Calculated properties

formula	space group	system	functional	result
hexagonal NbTiN2	P-6m2	in the unit cell of HfTiN2	rSCAN	average DOS within approximately ±0.2 eV of the Fermi level 0.537 states/eV per atom; ⟨v_F⟩ 3.540 10⁵ m/s
trigonal Ge2Ga2Se5	P-3m1	-	DFT (r2SCAN)	average DOS within approximately ±0.2 eV of the Fermi level 0.132 states/eV per atom
ThAl	Cmcm	+1.2% uniaxial strain along [100]	DFT (PBEsol)	average DOS within approximately ±0.2 eV of the Fermi level 0.994 states/eV per atom; ⟨v_F⟩ 3.546 10⁵ m/s; elastic strain energy 0.553 meV/atom; uniaxial stress (+ tensile, − compressive) 0.663 GPa
tetragonal WReO6	P4/mmm	+0.75% (001) biaxial strain	DFT (PBE)	average DOS within approximately ±0.2 eV of the Fermi level 0.174 states/eV per atom; elastic strain energy 2.909 meV/atom; half-trace of the in-plane stress tensor (compression negative) 4.663 GPa
Ir	-	-	DFT (r2SCAN)	average DOS within approximately ±0.2 eV of the Fermi level 0.888 states/eV per atom
hexagonal VReS4	P-6m2	ε_biax = +3% in the (0001) plane, all other strains zero	PBE+D3(BJ)	average DOS within approximately ±0.2 eV of the Fermi level 0.897 states/eV per atom; elastic strain energy 11.68 meV/atom; half-trace of the in-plane stress tensor (compression negative) 4.316 GPa
trigonal NbS2	P-3m1	-	PBE+D3(BJ)	average DOS within approximately ±0.2 eV of the Fermi level 0.543 states/eV per atom; ⟨v_F⟩ 4.814 10⁵ m/s
tetragonal ReMoO6	P4/mmm	-2% (001) biaxial strain	DFT (PBEsol)	average DOS within approximately ±0.2 eV of the Fermi level 0.145 states/eV per atom